Computed values

Formula  Symmetry  System  Theory  Remark  Result
Si(100)-(2×1):F with one F per dimer atom  -  etch step (*Si)CF3 + F2(g) → *SiF + CF4(g) (F2 breaking the last C-Si back bond; once the site has reacted with 2 F2; C in place of the reacting Si atom), simulation box with 1.18 nm² in-plane area  HSE06-D3(BJ)//r2SCAN+rVV10  not checked against measurements; may include the relief of strain in an etched pit  ΔE (separated reactants → separated products) -6.77 eV
AlH(CH2)(CH3) + H2 abstraction channel of the gas-phase H + AlH(CH3)2 reaction  -  -  ωB97X-D3(BJ)  -  activation entropy at 298 K and 1 bar relative to the separated reactants on the doublet surface -90.5 J/(mol K); zero-point energy of the doublet transition state relative to the separated reactants -5.0 kJ/mol
YTe2  P4/nmm  after r2SCAN structural relaxation  r2SCAN + spin-orbit coupling + Boltzmann transport with a constant mean free path  not checked against measurements; without dispersion, so weakly bound layers or chains may lie too far apart  Δρ⊥/ρ0 (orbital, averaged over three axes, Bλ = 100 T·nm) 1.6 %; Δρ⊥/ρ0 (orbital, averaged over three axes, Bλ = 1000 T·nm) 74 %; orbital contribution to the longitudinal magnetoresistance at Bλ = 100 T nm, averaged over x, y and z 0.10 %; orbital contribution to the longitudinal magnetoresistance at Bλ = 1000 T nm, averaged over x, y and z 1.8 %
Ru(dmpd)2 adsorbed on Ru(0001) precovered with 3.8 NH per nm²  -  1.59 nm² cell, dmpd: 2,4-dimethylpentadienyl  rev-vdW-DF2  this method missed its lab check on clean surfaces  adsorption energy E_ads (negative = bound) -0.42 eV; adsorption energy relative to that on the clean surface (positive = destabilized) 0.70 eV
YAG (Y3Al5O12)  -  tungsten interstitial defect  DD-RSH-CAM  a lower state may be missing; spin-orbit coupling matters here, and is left out; less sure for a partly filled d or f shell; the host's gap may be too wide; this method missed its lab check  (2+/0) transition level above the valence band 6.35 eV; (2+/0) transition level below the conduction band 1.73 eV
CoAl  Pm-3m  free-standing 0.45 nm diameter [100] nanowire, 4 atoms per repeat, as Al2Co2, 300 K, current along the wire  r2SCAN on rescaled PBEsol geometries  not checked against measurements  conductance in the ballistic limit 2.43 G₀; area-specific ballistic conductance G_bal/A 1.18 ×10¹⁵ S/m²; bulk-normalized ballistic conductance per area 2.84; ratio of electrical conductivity to that of the bulk for a common constant relaxation time 4.29; majority-spin fraction of the ballistic conductance 82 %
Al-substituted anatase TiO2 with 2 Al on the Ti sublattice and 1 vacancy on the O sublattice per 8 f.u.  -  most stable candidate in the search, -2% biaxially strained (001) layer with P1 symmetry  r2SCAN+rVV10  not checked against measurements; the anatase cell is partly reconstructed; functionals give different forms of the anatase cell  calculated bandgap energy 3.06 eV
pair of neutral Y and Hf atoms in vacuum  -  lowest state found, referenced to the free atoms  scalar-relativistic CCSD(T)  not checked against measurements  interaction energy ΔE_int at 0.9 Å 354.1 eV; interaction energy ΔE_int at 1 Å 221.6 eV
Ga2O3 in the amorphous phase  -  Ga atom (bonded to 5 O; 2.85 Å from the defect) at interstitial H (charge -1; as H on metal; nearest metals Ga at 1.6 Å, Ga at 2.8 Å, Ga at 2.9 Å, Ga at 3.0 Å and Ga at 3.2 Å)  LAK on r2SCAN geometries  such values missed their lab check; a learned potential made the glass; usually not the lowest form at this charge  C_Q (e²qQ/h) of ⁷¹Ga -13.4 MHz
OSG network (SiCOH) of composition Si27C18O45H54 with 1.5 silicon atoms per CH3 group  -  reaction Si-CH3 + H2S → Si-SH + CH4 of one molecule with one Si-CH3 bond, attack on Si bonded to 3 O and 1 C, cleaving one 1.84 Å bond to C that carries 3 H and 1 Si, at 110°, 111° and 111° to that bond, site chosen for low product energy  transition-state theory on r2SCAN+rVV10  not checked against measurements; the glass is a bond-switching model; may be several orders of magnitude too high; no tunnelling or back reaction  intrinsic rate constant at 25 °C with the molecule in place at the bond (log10 of the value in s⁻¹) -36.8; log10 of the reaction rate per bond in s⁻¹ at 25 °C, in equilibrium with the gas at 1 bar -37.8
amorphous indium zinc oxide with an atomic In:Zn ratio of 2:1  -  In atom (bonded to 6 O; 3.85 Å from the defect) at an O vacancy holding two H (charge 0; as two H on metals; the missing O was bonded to 4 In; nearest metals In at 2.1 Å, In at 2.2 Å, In at 2.7 Å, In at 3.0 Å and In at 3.5 Å)  HSE06 on r2SCAN geometries  such values missed their lab check, which had only other elements; a learned potential made the glass; the structure isn't a minimum in HSE06  ¹¹⁵In quadrupolar coupling constant C_Q -276 MHz
gaseous AlMeBr2  -  name: dibromo(methyl)aluminium  CCSD(T)//ωB97X-D3(BJ)  not checked against measurements  adiabatic electron affinity 0.99 eV; vertical photodetachment energy of the anion 2.08 eV
α-cristobalite SiO2(101) with 4.9 Si-CH3 per nm²  -  band of the rock of CH3 bonded to Si (mixed with the motion of the slab's own bonds; 16 modes per cell), computational cell 1.6 nm² in area  r2SCAN+rVV10  such values missed their lab check in r2SCAN+rVV10; less sure, as it couples to atoms that were held  harmonic vibrational frequency (intensity-weighted average) 801 cm^-1; harmonic wavenumber ν̃ of the deuterated analogue (D instead of H) 708 cm^-1
monoclinic HfO2  -  selenium at the oxygen position, O site with 4 Hf ligands, mean bond length 2.20 Å, net spin moment 0 μB when the charge is +4 and 1 μB when it is +3, metastable geometry at charge +3  r2SCAN  it has rearranged away from the named sites; one charge is never the lowest (negative U); such values missed their lab check  spectral width of the emission at T = 0 K (e⁻ capture, initial q = +4) 0.56 eV
(20-21) twin in WC-type MoP  -  -  r2SCAN  -  site-to-nucleus distance of the largest interstitial site 2.15 Å
TiAl  P4/mmm  migration of the nitrogen interstitial, [001] direction, where diffusivity is lowest  r2SCAN + harmonic transition-state theory  not checked against measurements; run without spin, though r2SCAN would give the crystal moments; reaching this path from the most stable site may cost more  log10 of the diffusion coefficient in m²/s at 100 °C -38.6; log10 of the diffusion coefficient in m²/s at 400 °C -23.9; log10 of the diffusion coefficient in m²/s at 800 °C -17.0; Arrhenius activation energy Ea of diffusion at 400 °C 2.45 eV; base-10 logarithm of the Arrhenius prefactor for diffusion in m²/s at 400 °C -5.5
amorphous In-Ga-Zn oxide (In:Ga:Zn = 1:2:1)  -  In atom (neighbours O at 2.10, 2.10, 2.11, 2.13 and 2.20 Å; nearest metal Ga at 2.98 Å; 5.59 Å from the defect) at an O vacancy holding one H (charge 0; as H on metal; the missing O was bonded to 1 In, 1 Ga and 1 Zn; nearest metals Ga at 1.8 Å, In at 2.1 Å, Zn at 2.5 Å, Ga at 2.9 Å and Zn at 3.1 Å)  LAK on r2SCAN geometries  a learned potential made the glass; it may ionize in a larger cell; this form is never the stable one in HSE06  atomic s spin population ρs in the PAW sphere 0.006 electrons; p-electron spin moment of the atom within its PAW sphere 0.004 electrons; net spin of d character in the atom's projector augmented-wave sphere 0.001 electrons
freestanding ZrO2 membrane with (001) faces and 6 cation layers, derived from the tetragonal P42/nmc polymorph  -  Miller indices refer to a 3.6 × 3.6 × 5.2 Å cell, 2×1 supercell, clean surfaces  r2SCAN+rVV10  not checked against measurements  mean interplanar spacing of cation planes 1 and 2 over both film surfaces, indexed from each surface inwards 2.647 Å; mean interplanar spacing of cation planes 2 and 3 over both film surfaces, indexed from each surface inwards 2.628 Å; mean interplanar spacing of cation planes 3 and 4 over both film surfaces, indexed from each surface inwards 2.619 Å
aqueous cleavage of the Ta-N bond of TaO(OH)2-NHTaO(OH)2 (a cluster model of the oxidised surface of a nitride of Ta) by HO2⁻ (keeping its O-O bond)  -  pathway with the entering group first bound to the metal, at 1 M etchant with 3 more explicit waters  PBE0-D3(BJ)/SMD//B3LYP-D4  this method missed its lab check; includes the metal's uptake of water; the metal may hold too few waters; forms with a further bridge, which can be much lower, were left out  complexation free energy at 25 °C (reactant complex minus separated reactants) -139.3 kJ/mol; Gibbs free energy difference ΔG at 25 °C of transition state 1 (Ta-O formation accompanied by H transfer) with respect to the sum of the isolated reactants -82.6 kJ/mol; relative free energy of the pre-cleavage intermediate carrying a new non-aqua ligand on the metal (25 °C, sum of isolated reactants set to zero) -148.3 kJ/mol; Gibbs free energy of TS2 (Ta–N bond cleavage) relative to the separated reactants at 25 °C -102.9 kJ/mol; product-complex free energy at 25 °C, referenced to the free reactants -162.9 kJ/mol
pair of neutral Ni and Ge atoms in vacuum  -  lowest state found, referenced to the free atoms  scalar-relativistic PBE0  not checked against measurements  interaction energy ΔE_int at 0.25 Å 9268.5 eV; interaction energy ΔE_int at 0.3 Å 6055.5 eV; interaction energy ΔE_int at 0.35 Å 4097.5 eV; interaction energy ΔE_int at 0.4 Å 2757.9 eV; interaction energy ΔE_int at 0.45 Å 1917.7 eV; interaction energy ΔE_int at 0.5 Å 1379.9 eV
freestanding Hf0.5Zr0.5O2 membrane with (100) faces and 8 cation layers, derived from the tetragonal P42/nmc polymorph  -  Miller indices referred to a 3.6 × 3.6 × 5.2 Å cell, alternating Hf and Zr planes, 4 H2O adsorbed per 37 Å² cell on each surface  r2SCAN+rVV10  not checked against measurements  ΔE vs. bulk m-phase (P21/c) and free H2O at 0 K -51.9 meV per cation; relative energy of the parent bulk polymorph, referenced to bulk monoclinic P21/c 94.5 meV per cation
the aqueous cleavage of the Si-N bond of Si(NH2)2(OH)-N(SiH3)2 (a cluster model of silicon nitride) by HF with H3O⁺  -  3 further explicit waters, etchant at 1 mol/L, its parts already together, associative path  ωB97M-V/C-PCM//B3LYP-D4  this method missed its lab check  complexation free energy at 25 °C (reactant complex minus separated reactants) -18.1 kJ/mol; Gibbs free energy difference ΔG at 25 °C of transition state 1 (Si-F formation accompanied by H transfer) with respect to the sum of the isolated reactants -16.2 kJ/mol; free-energy difference at 25 °C (first intermediate, an adduct, minus separated reactants) -45.6 kJ/mol; G_rel of the 2nd TS (2 H transfers, T = 25 °C, zero at isolated reactants) -46.1 kJ/mol; Gibbs free energy of the second intermediate (adduct) relative to the separated reactants at 25 °C -103.0 kJ/mol; TS3 free energy referenced to the free reactants (Si-O bond making, 25 °C) -85.2 kJ/mol
rocksalt TiN  -  chromium at the titanium position  PBEsol  not checked against measurements  relaxation volume -1.9 Å³; on-site magnetic moment of the solute 1.7 Bohr magnetons; defect-induced magnetic moment change ΔM 1.5 Bohr magnetons; dE_f/dε for biaxial strain in the (001) plane, tension positive 56 meV/%; dE_f/dε (uniaxial stress ∥ [100], tensile ε > 0) 23 meV/%
Ba-substituted perovskite SrTiO3 (4 Ba on Sr sites per 8 formula units)  -  one quasi-random cell, (001) film clamped to the lattice of SrVO3, space group P42mc  LDA  not checked against measurements; for one orientation of the dopants  strain energy E_strain relative to the zero-stress cell 117.8 meV per formula unit; in-plane stress (σxx + σyy)/2 (tensile positive) -9.9 GPa; biaxial strain (positive = tensile) -3.20 %
gas-phase dissociative electron attachment e⁻ + InMe2I → InMeI⁻ + CH3  -  -  r2SCAN-D4//ωB97X-D3(BJ)  not checked against measurements  Eth (thermochemical, 0 K) 0.22 eV
InGaZnO4 (amorphous, quench rate = 270 K/ps)  -  O atom (bonded to 1 In, 1 Ga and 2 Zn at 1.93 to 2.11 Å), defect-free, melt-quenched sample 1  r2SCAN with semicore states  such values missed their lab check; a learned potential made the glass  ¹⁷O quadrupolar coupling constant C_Q -1.87 MHz
Si at the Rh Σ3 (112)[1-10] symmetric tilt GB (fcc)  -  areal solute density 1/0.71 nm⁻²  RPBE  the same calculation in r2SCAN missed its lab check  minimum segregation energy over all sites, relative to a substitutional site in bulk Rh (negative if bound) -0.40 eV
amorphous gallium zinc oxide with an atomic Ga:Zn ratio of 5:1  -  O atom (bonded to 3 Ga at 1.86 to 1.90 Å) (the 3rd highest in coupling of 3 such), defect-free, melt-quenched sample 2  r2SCAN  such values missed their lab check; a learned potential made the glass  ¹⁷O quadrupolar coupling constant C_Q 4.59 MHz; ηQ 0.34
Ag adatom defect in free-standing monolayer MoSe2 (2H phase)  -  -  rev-vdW-DF2  not checked against measurements  binding energy of the free neutral atom to the sheet (positive if bound) 0.70 eV
dissociation of adsorbed NH into adsorbed H and N on NH-covered Mo(110) (precoverage 12.5 nm⁻²)  -  slab area 1.12 × 10⁻¹⁴ cm² per cell  harmonic transition-state theory on RPBE//rev-vdW-DF2  -  log10 of the backward rate constant in site⁻¹ s⁻¹ at 300 °C and unit coverages 0.7
bare Cu(111)  -  F atom (bonded to Hf, and to Cu of the surface; one of 2 alike) of intact adsorbed HfF4, coverage 1.14 per nm²  r2SCAN ΔSCF on r2SCAN+rVV10 geometries  not checked against measurements  ΔBE(F 1s) vs. F bonded to Hf in HfF4(g) (adsorbate-free surface work function Φ added) -3.61 eV; initial-state F 1s chemical shift referenced to Hf-bonded F in the free HfF4 molecule, after adding the surface's pre-adsorption work function -0.63 eV; core-hole screening part of the F 1s CLS relative to F bonded to Hf in an isolated HfF4 molecule, with the pre-adsorption surface work function added to the binding energy -2.98 eV
inner-sphere complex formation in water ([Mo(H2O)6]³⁺ + F⁻ ⇌ [MoF(H2O)5]²⁺ + H2O)  -  -  r2SCAN-D4/SMD//B3LYP-D4 with no outer waters  the same calculation in ωB97M-V/SMD missed its lab check; the method's mean absolute error on like measurements is 8.8 log units  log₁₀ K_bind (25 °C) 23.6